Simulation summary

TiTa3 (R-3m, rhombohedral) / PW91 / density of states within about 0.2 eV of the Fermi level: 1.570 states/eV per atom / mean Fermi velocity: 3.980 10⁵ m/s